Relaxed structures from a DFT study of the reaction Rh(Cp)* → Rh(cyclo[CCHCHCHCH])* + H* on Al/Rh-terminated RhAl(110) precovered with 2.0 Al(CH3) per nm²

They can include metastable forms and reference structures, such as a clean host or a free molecule. Learned potentials proposed many of the starting structures, and made any amorphous part.

A slab (Al34C2H6Rh32), relaxed in rev-vdW-DF2 with the first 32 atoms held:
74
Lattice="10.3569 0 0 -3.4523 9.7646 0 0 0 25" pbc="T T F"
Rh 0.863 1.221 6
Al 3.452 1.221 6
Rh 6.042 1.221 6
Al 8.631 1.221 6
Al 0 3.662 6
Rh 2.589 3.662 6
Al 5.178 3.662 6
Rh 7.768 3.662 6
Rh -0.863 6.103 6
Al 1.726 6.103 6
Rh 4.315 6.103 6
Al 6.905 6.103 6
Al -1.726 8.544 6
Rh 0.863 8.544 6
Al 3.452 8.544 6
Rh 6.042 8.544 6
Al 0 0 8.114
Rh 2.589 0 8.114
Al 5.178 0 8.114
Rh 7.768 0 8.114
Rh -0.863 2.441 8.114
Al 1.726 2.441 8.114
Rh 4.315 2.441 8.114
Al 6.905 2.441 8.114
Al -1.726 4.882 8.114
Rh 0.863 4.882 8.114
Al 3.452 4.882 8.114
Rh 6.042 4.882 8.114
Rh -2.589 7.324 8.114
Al 0 7.324 8.114
Rh 2.589 7.324 8.114
Al 5.179 7.324 8.114
Rh 0.868 1.212 10.194
Rh 6.047 1.228 10.195
Al 8.638 1.23 10.246
Rh 2.599 3.66 10.194
Al 5.185 3.672 10.246
Rh 7.767 3.66 10.183
Rh -0.862 6.104 10.183
Al 1.719 6.093 10.246
Rh 4.306 6.104 10.194
Al -1.733 8.534 10.246
Rh 0.858 8.537 10.195
Rh 6.037 8.553 10.194
Al 3.448 1.224 10.258
Al -0.006 3.666 10.253
Al 6.911 6.099 10.253
Al 3.457 8.541 10.258
Rh 2.587 0.025 12.324
Al 5.178 0 12.307
Rh 4.291 2.436 12.323
Rh 9.464 2.432 12.258
Rh 0.862 4.914 12.258
Rh 6.043 4.851 12.258
Rh -2.559 7.333 12.258
Rh 2.613 7.329 12.323
Rh 4.318 9.74 12.324
Al 1.667 2.483 12.366
Al -1.726 4.882 12.423
Al 5.238 7.281 12.367
Al 0 0 12.515
Al 6.884 2.412 12.515
Al 3.452 4.882 12.515
Al 0.021 7.353 12.515
Al 3.446 1.225 14.28
Al 3.458 8.54 14.28
C 3.478 1.21 16.236
C 3.416 8.558 16.236
H 3.215 0.219 16.636
H 4.473 1.488 16.618
H 2.753 1.939 16.634
H 3.972 7.697 16.64
H 2.381 8.485 16.605
H 3.866 9.476 16.642
